CsCr4VSe8 (P-1) by r2SCAN → mean Bader basin volume (Cs) 34.4 Å³, mean Bader basin volume (Cr) 10.9 Å³, mean Bader basin volume (V) 10.5 Å³, mean Bader basin volume (Se) 28.3 Å³
glassy Al20La20O60, Cl interstitial defect by HSE06 (remark: this method missed its lab check; a learned potential made the glass) → standard deviation over sites of the vertical level above valence band (charge 0 to -1) 0.39 eV
Nb2CoRh (P4/mmm) by r2SCAN+SOC → magnetic anisotropy constant 0.19 MJ/m³, magnetic anisotropy energy 0.073 meV per magnetic atom
Ca4(CN2)N2 (Pnma), 300 K by r2SCAN → median free path (heat carriers) 7.5 nm, median lifetime (heat carriers) 2.4 ps
Na2Pt(OH)6 (P-3), at 300 K by r2SCAN+rVV10 → lattice thermal diffusivity 1.4 mm²/s, heat capacity weighted anharmonic linewidth percent of frequency 2.7
TiFe2Al5 (I4/mmm) by r2SCAN+SOC → orbital moments (spins along c, Fe) 0.059 μB, orbital moments (spins along a, Fe) 0.063 μB
La2ZnAl2 (C2/m) by r2SCAN → volume 25.6 Å³ per atom
CuAlCr4S8 (F-43m) by r2SCAN+SOC → orbital moments (spins along c, Cr) -0.016 μB, orbital moments (spins along a, Cr) -0.016 μB